When a zero-bias MIM junction of FE Hf0.5Zr0.5O2(001) (Pca2_1) with W(110) on both sides (8 cation planes thick, ordered alloy, bcc W strained to fit the film, abrupt single-domain model, polarization counted from cubic fluorite, with 1/2 O removed and 1/2 F added for each outermost cation at its top interface, polarized toward the top interface, at the interface that the polarization points toward) is calculated with r2SCAN+rVV10 (remark: not checked against measurements), the surface density of contacts between the film's Zr and the electrode's W is 17.7 per nm², the minimum distance between Zr in the film and W in the electrode is 2.81 Å, the average length of interfacial contacts between Zr atoms of the film and W atoms of the electrode is 3.39 Å, the surface density of contacts between the film's Hf and the electrode's W is 16.4 per nm², the minimum distance between Hf in the film and W in the electrode is 2.83 Å and the average length of interfacial contacts between Hf atoms of the film and W atoms of the electrode is 3.36 Å.